Calculated properties

[transition-state theory on ωB97M-V//r2SCAN+rVV10] bare amorphous HfO2 surface, tricarbonyl(trimethylenemethane)ruthenium adsorbed on a full inhibitor layer of aniline (bound by aniline → C6H6N* + H*; 1.7 per nm²), less one molecule per cell,, 1.19 nm² cell (remark: not checked against measurements; one patch of a glass that a learned potential made; the reference layer relaxed to a lower form; with estimated vibrations): Arrhenius Ea for molecular desorption at 250 °C = 1.07 eV, log10(k_des/s⁻¹) for molecular desorption at 150 °C = 5.0, log10(k_des/s⁻¹) for molecular desorption at 250 °C = 7.5, log10(k_des/s⁻¹) for molecular desorption at 350 °C = 9.2